First-principles data

compound	case	functional	remark	smaller of the two oxygen normal-mode frequencies transverse to the reaction path with the host immobilized [cm-1]	higher of the two O vibrational frequencies perpendicular to the path (host atoms fixed) [cm-1]
TS for inward diffusion of O at Sc-terminated ScSi(010)	axes c < a < b, the most weakly bound atom of an adsorbed layer of 10.3 O atoms/nm² (6 per cell), with the others left on the surface, between its most stable site on the surface and that up to 2.15 Å deep	rev-vdW-DF2	rough, as the saddle is mainly a motion of other atoms; the saddle leads to a state with another adatom moved	442	567